Computed values

Compound, System, Functional, Remark, Result
amorphous SiO2 with 4.1 OH per nm², "reaction O-H* + Mo(NMe2)4 → O-Mo(NMe2)3* + HNMe2 (Mo(NMe2)4 = tetrakis(dimethylamido)molybdenum) at a full inhibitor layer of bis(dimethylamino)dimethylsilane (bound by SiMe2(NMe2)2 + H* → SiC4H12N* + C2H7N; 2.1 per nm²), less one molecule per cell,, 1.45 nm² cell, gas at 10 Pa", transition-state theory on optB88-vdW//r²SCAN+rVV10, not checked against measurements; one patch of a glass that a learned potential made; the reference layer relaxed to a lower form; the slab has a lower form; with estimated vibrations, Arrhenius activation energy of the reaction from the adsorbed state at 250 °C 0.41 eV; log10 of the rate constant from the adsorbed state in s⁻¹ at 250 °C 7.1; log10 of the backward rate constant (s⁻¹) at 250 °C 7.7; log10 of the reaction probability per surface collision at 250 °C -2.9
amorphous HfO2 with 6.7 OH per nm², "reaction O-H* + HfCp(OMe)3 → O-Hf(OMe)3* + CpH (HfCp(OMe)3 = (cyclopentadienyl)trimethoxohafnium) at a full inhibitor layer of (dimethylamino)trimethylsilane (bound by SiMe3(NMe2) + H* → SiC3H9* + C2H7N; 2.5 per nm²), less one molecule per cell,, 1.19 nm² cell", r²SCAN+rVV10, one patch of a glass that a learned potential made, partial charge of the reacting O atom at the transition state from Bader analysis -1.29 e; partial charge of the reacting H atom at the transition state from Bader analysis 0.44 e; partial charge of the reacting Hf atom at the transition state from Bader analysis 2.69 e; partial charge of the reacting C atom at the transition state from Bader analysis -0.20 e
pristine (100) surface of TiN, "tricarbonyl(cycloheptatriene)molybdenum adsorbed on a full inhibitor layer of trimethoxy(propyl)silane (bound by Si(nPr)(OMe)3 → SiC5H13O2* + CH3O*; 1.7 per nm²), less one molecule per cell,, 1.78 nm² supercell, gas pressure 10 Pa", transition-state theory on rev-vdW-DF2//r²SCAN+rVV10, not checked against measurements; with estimated vibrations, "log10 θ_eq of the intact molecule at 250 °C, neglecting reactions -2.4"
tungsten (110) surface with an ordered (2×1) oxygen adlayer in three-fold hollows at half-monolayer coverage, "reaction Ru(tmm)(CO)3 → Ru(tmm)(CO)2* + CO* (Ru(tmm)(CO)3 = tricarbonyl(trimethylenemethane)ruthenium) at a full inhibitor layer of (dimethylamino)trimethylsilane (bound by SiMe3(NMe2) → SiC3H9* + C2H6N*; 1.2 per nm²), less one molecule per cell,, 1.70 nm² supercell, gas pressure 10 Pa", transition-state theory on r²SCAN+rVV10, "not checked against measurements; from a constrained structure, not a true saddle; other bonds change too; the top may be a constrained point on the way into the layer; with estimated vibrations", "Arrhenius activation energy of the reaction from the adsorbed state at 250 °C 0.42 eV; base-10 logarithm of the Arrhenius A factor for reaction from the adsorbed precursor state in s⁻¹ at 250 °C 12.1; log10 of the rate constant from the adsorbed state in s⁻¹ at 250 °C 8.0; log10 of the backward rate constant (s⁻¹) at 250 °C 9.1; log10 of the forward rate per site in s⁻¹ at 250 °C, ignoring the reverse reaction 1.1"